DFT results

Calculations on ScTaN2O (space group Cmmm) with MACE-MPA-0+D3(BJ) (machine-learned potential) yield an elastic-constant Debye temperature T$_{D}$ of 303.5 K.
Calculations on GaB$_{3}$SbP$_{3}$ (space group R3m, no. 160) with PBEsol (remark: doubtful: the k-mesh, or the interpolation on it, may be too coarse) yield an elastic-constant Debye temperature T$_{D}$ of 604.0 K.
Calculations on NbZrPb$_{2}$O$_{6}$ (space group Fm-3m, no. 225) with MACE-MPA-0 (machine-learned potential) yield an elastic-constant Debye temperature T$_{D}$ of 325.1 K.
With PBEsol, we obtain for GaVC2 (space group R3m) an elastic-constant Debye temperature T$_{D}$ of 498.5 K.
Calculations on PbSi$_{5}$C$_{6}$ (space group Cm, no. 8) with PET-MAD-S 1.6 (machine-learned potential) yield an elastic-constant Debye temperature T$_{D}$ of 782.7 K.
With Stillinger-Weber (force field), we obtain for ordered CdTe$_{0.5}$S$_{0.5}$ (space group P-4m2, no. 115) an elastic-constant Debye temperature T$_{D}$ of 236.2 K.
Calculations on MgOsO3 (space group R-3c) with PBE yield an elastic-constant Debye temperature T$_{D}$ of 420.1 K.
With PBEsol, we obtain for In$_{3}$PSb$_{2}$ (space group Imm2, no. 44) (remark: doubtful) an elastic-constant Debye temperature T$_{D}$ of 218.7 K.
Calculations on Ca$_{2}$RbCs$_{4}$As$_{3}$ (space group I4/mmm, no. 139) with PBE yield an elastic-constant Debye temperature T$_{D}$ of 156.5 K.
Calculations on NbTiSr$_{2}$O$_{6}$ (space group Fm-3m, no. 225) with SevenNet-0 (machine-learned potential) yield an elastic-constant Debye temperature T$_{D}$ of 541.2 K.
Calculations on ordered Mg$_{0.25}$Zn$_{0.75}$O (space group Pm-3m, no. 221) with PET-OMat-S (machine-learned potential) yield an elastic-constant Debye temperature T$_{D}$ of 536.5 K.
Calculations on SnBa$_{2}$O$_{4}$ (space group Pbam, no. 55) with MACE-MPA-0 (machine-learned potential) yield an elastic-constant Debye temperature T$_{D}$ of 307.8 K.